Computed values

We ran HSE on TiN(111)/m-HfO2(001)/TiN(111) stack with an interstitial O (1.3 Å from the outermost atomic plane of the electrode at interface 2, 6.3×10¹³ cm⁻²) (remark: one site in one model) and found that its ΔN_Bader of the electrode due to the defect (positive for electrons gained) is -0.77 and its Bader charge on O is -1.46 e.